Calculated properties

## Y$_8$P$_3$S$_4$ in C2/m, No. 12, neutral P-site vacancy ($\mathrm{V_{P}}$) (site 1 of 2), 30-atom cell, from the pure elements
PET-MAD-S 1.6 (machine-learned potential) results
E$_f$: 4.0 eV

## Zr4V2C3N3 in P3m1, Co substituting for V (next to 6 N), 1 in 6
DFT-r2SCAN results
near-Fermi-level density of states (DOS, window half-width ≈ 0.4 eV): 0.302 states/eV per atom
spin polarization near the Fermi level: 11.50 %
highest spin moment of any atom: 2.022 μ_B

## Mg$_2$MnNi$_3$ intermetallic in P6$_3$/mmc, No. 194
PBEsol+DMFT results
theoretical band gap: 0.0 eV

## BeZn$_3$HgTe$_5$ (beryllium zinc mercury telluride) in P1, No. 1
DFT-HSE06 results
theoretical density: 6.071 g/cm3
average nearest-neighbor distance: 2.570 Å
a-axis lattice constant: 6.123 Å
lattice parameter b: 7.469 Å
cell parameter along the c axis: 7.498 Å
mean separation ⟨d⟩ between zinc and its 4 closest neighbors: 2.661 Å

## Heusler MnCo$_2$Ge
DFT (LDA) results
near-Fermi-level density of states (DOS, window half-width ≈ 0.4 eV): 0.503 states/eV per atom
spin polarization near the Fermi level: 30.55 %
highest spin moment of any atom: 2.859 μ_B
measured: ordered moment = 3.61 μB (for Mn, spin moment, neutron scattering)

## AgMnSe$_2$ (silver manganese selenide) in P$\bar{3}$m1, No. 164
r2SCAN+rVV10 results
heat of formation: -0.5 eV/atom

## CsMoO$_3$ (cesium molybdenum oxide) in P2$_1$/m, No. 11
DFT-r2SCAN results
a-axis lattice constant: 6.318 Å
lattice parameter b: 5.475 Å
cell parameter along the c axis: 7.661 Å
theoretical density: 3.703 g/cm3
average nearest-neighbor distance: 2.082 Å
cell angle beta (conventional cell): 110.4 deg

## wurtzite cadmium telluride in P6$_3$mc, No. 186, vanadium on the Cd site, 1 in 18
DFT-r2SCAN results
total magnetic moment per cell: 3 μ_B
highest spin moment of any atom: 2.697 μ_B